DFT results

We ran HSE06 on r2SCAN geometries on an O atom (bonded to 2 In and 1 Ga; 3.16 Å from the defect) at an O vacancy holding one H (charge +1; as H on metal; the missing O was bonded to 2 In and 1 Ga; nearest metals In at 2.0 Å, In at 2.2 Å, Ga at 2.9 Å, Ga at 3.1 Å and Zn at 3.2 Å) in low-density non-crystalline InGaZnO₄ (mass density 5.53 g/cm³) (remark: such values missed their lab check; a learned potential made the glass) and found that its ¹⁷O quadrupolar coupling constant C_Q is 5.92 MHz.

We ran r2SCAN+rVV10 on the reaction OH* + imidazole → N2C3H3* + H2O on methylated amorphous SiO2 (a model of SiOCH), with 2.8 Si-CH3 and 1.4 OH per nm² (1.45 nm² cell) (remark: one patch of a glass that a learned potential made; the slab may have a lower form) and found that its dTS(H–O) of the bond formed in the reaction is 1.13 Å, its dTS(Si–N) of the bond formed in the reaction is 2.07 Å, its N–H separation at the saddle point for the bond that breaks is 1.39 Å, its Si–O separation at the saddle point for the bond that breaks is 1.78 Å, its TS imaginary frequency (lower bound) is 987 cm⁻¹ and its zero-point correction to the TS energy referenced to the separated reactants is -0.08 eV.